First-principles data

[PBEsol on r²SCAN geometries] C2SiTi3 (space group P63/mmc), K diffusion via vacancies, substituting for Si, as a complex with a vacant Si site (remark: not checked against measurements; activation energies built on it missed their lab check): E_m in the (001) plane = 0.92 eV, highest transition-state energy among the impurity hops, referenced to the ground-state impurity–vacancy complex = 0.46 eV
[r2SCAN] diffusion of the pair of substitutional W and a vacancy on Ni sites along the Σ5 (310)[001] symmetric tilt grain boundary in CsCl-type NiAl (remark: not checked against measurements; a lower path may exist): migration barrier along [001] = 2.42 eV
[RPBE on r²SCAN geometries] Si3Ti5 (space group P63/mcm), Cd hopping between interstitial positions (remark: not checked against measurements; a structure wasn't relaxed in its final electronic state): migration energy along [001] = 1.33 eV, upper bound on the 3D migration barrier = 4.06 eV, solution energy at the highest saddle point, relative to bulk Cd = 3.76 eV, true interstitial energy above the ground-state configuration on a host lattice site = 0.53 eV, interstitial migration energy E_m along a path that never takes a substitutional site = 0.80 eV
[optB86b-vdW on r²SCAN geometries] NiSi2 (space group Fm-3m), Pd diffusion via vacancies, substituting for Si, as a complex with a vacant Si site (remark: not checked against measurements; a lower, disordered structure isn't counted; activation energies built on it missed their lab check): E_m (3D) = 1.50 eV, highest transition-state energy among the impurity hops, referenced to the ground-state impurity–vacancy complex = 1.50 eV
[PBEsol on r²SCAN geometries] CNb (space group Fm-3m), Ti hopping between interstitial positions (remark: not checked against measurements; the ideal crystal is unstable in this method): E_m (3D) = 0.64 eV, solution energy at the highest saddle point, relative to bulk Ti = 8.26 eV
[optB86b-vdW on r²SCAN geometries] NTa2 (space group P-31m), Rh hopping between interstitial positions (remark: not checked against measurements; a lower, disordered structure isn't counted): E_m in the (001) plane = 1.26 eV, E_m (3D) = 2.40 eV, solution energy at the highest saddle point, relative to bulk Rh = 6.65 eV
[PBEsol on r²SCAN geometries] Mo2C (space group Pbcn), Na migration by the interstitial mechanism, axes a < c < b (remark: not checked against measurements): migration energy along [001] = 0.84 eV, E_m (3D) = 2.34 eV, solution energy at the highest saddle point, relative to bulk Na = 7.54 eV
[PBEsol on r²SCAN geometries] Ti2CN (space group I41/amd), Y migration by the vacancy mechanism, an ordered alloy, on Ti's site, paired with a vacancy of Ti (remark: not checked against measurements; activation energies built on it missed their lab check): E_m (3D) = 4.46 eV, highest transition-state energy among the impurity hops, referenced to the ground-state impurity–vacancy complex = 4.19 eV
[PBEsol on r²SCAN geometries] IrSi (space group Pnma), Cr diffusion via vacancies, Ir sublattice, paired with V_Ir, lattice parameters b < a < c (remark: not checked against measurements; activation energies built on it missed their lab check): migration energy along [010] = 3.13 eV, upper bound on the 3D migration barrier = 3.25 eV, highest transition-state energy among the impurity hops, referenced to the ground-state impurity–vacancy complex = 3.25 eV
[PBEsol on r²SCAN geometries] NTi2 (space group P42/mnm), Pd diffusion via vacancies, substituting for Ti, as a complex with a vacant Ti site (remark: not checked against measurements; activation energies built on it missed their lab check): E_m (3D) = 2.32 eV, highest transition-state energy among the impurity hops, referenced to the ground-state impurity–vacancy complex = 1.24 eV
[RPBE] diffusion of the Ni vacancy along the coincidence interface of Pnma NiSi(010) with Ta-terminated WC-type TaN(0001), 5:19 surface unit cells, twist angle 7.4°, in-plane strain in TaN of 3.5% and -3% (remark: the same calculation in r2SCAN missed its lab check; an idealized interface): migration barrier along [100] = 1.38 eV, migration barrier along [00-1] = 1.38 eV, lowest activation energy for migration along the boundary minus that in the bulk = -0.44 eV, migration barrier in the easiest direction minus the bulk's, plus the segregation energy = -1.39 eV